First-principles data

When an O atom (bonded to 1 In and 2 Ga; 3.06 Å from the defect) at interstitial H (charge -1; as H on metal; nearest metals Ga at 1.6 Å, In at 2.3 Å, Zn at 2.7 Å, Ga at 3.0 Å and Ga at 3.0 Å) in reduced-density amorphous InGaZnO4 (ρ = 4.75 g cm⁻³) is calculated with HSE06 on r2SCAN geometries (remark: such values missed their lab check; a learned potential made the glass; usually not the lowest form at this charge; includes a lasting rearrangement of the glass), the ¹⁷O quadrupolar coupling constant C_Q is 6.06 MHz.